## amorphous Ga-Zn oxide (Ga:Zn = 2:1), O atom (bonded to 2 Ga; 3.70 Å from the defect) at an O vacancy (charge +2; the missing O was bonded to 2 Ga and 1 Zn; nearest metals Ga at 1.8 Å, Zn at 2.3 Å, Ga at 2.4 Å, Ga at 3.1 Å and Ga at 3.1 Å)
DFT (r2SCAN) results
remark: not checked against measurements; a learned potential made the glass; without the cell's charged background, about 0.2 eV higher per unit of positive charge; with the core hole its sign may differ
initial-state O 1s core-level shift (CLS) from the mean O binding energy in the defect-free film: 0.01 eV
initial-state ΔBE(O 1s) vs. the same atom without the defect: -0.01 eV

## amorphous InGaZnO4 (cooled at 3 K/ps), O atom (of a hydroxyl; neighbours Ga at 1.94 Å (which has 5 O), In at 2.29 Å (6 O), In at 2.62 Å (6 O); H at 0.972 Å; 0.97 Å from the defect) at interstitial H (charge +1; as a hydroxyl; nearest metals Ga at 2.5 Å, In at 2.7 Å, Ga at 2.9 Å, In at 3.1 Å and Zn at 3.1 Å)
DFT (r2SCAN) results
remark: not checked against measurements; a learned potential made the glass; without the cell's charged background, about 0.2 eV higher per unit of positive charge; with the core hole its sign may differ
initial-state O 1s core-level shift (CLS) from the mean O binding energy in the defect-free film: 0.63 eV
initial-state ΔBE(O 1s) vs. the same atom without the defect: 1.49 eV

## amorphous oxide of In and Ga in the atomic ratio 1:5, O atom (bonded to 3 Ga; 3.56 Å from the defect) at an O vacancy holding two H (charge +2; as one H on metal and a hydroxyl; the missing O was bonded to 3 Ga; nearest metals Ga at 1.9 Å, Ga at 1.9 Å, Ga at 3.1 Å, Ga at 3.8 Å and Ga at 3.9 Å)
DFT (r2SCAN) results
remark: not checked against measurements; a learned potential made the glass; without the cell's charged background, about 0.2 eV higher per unit of positive charge; with the core hole its sign may differ
initial-state O 1s core-level shift (CLS) from the mean O binding energy in the defect-free film: 0.94 eV
initial-state ΔBE(O 1s) vs. the same atom without the defect: 0.26 eV

## amorphous oxide of Ga and Zn in the atomic ratio 1:5, O atom (bonded to 1 Ga and 2 Zn; 2.79 Å from the defect) at an O vacancy (charge 0; the missing O was bonded to 4 Zn; nearest metals Zn at 1.5 Å, Zn at 1.8 Å, Zn at 1.9 Å, Zn at 2.5 Å and Zn at 3.3 Å)
DFT (r2SCAN) results
remark: not checked against measurements; a learned potential made the glass; with the core hole its sign may differ
initial-state O 1s core-level shift (CLS) from the mean O binding energy in the defect-free film: 0.18 eV
initial-state ΔBE(O 1s) vs. the same atom without the defect: 0.32 eV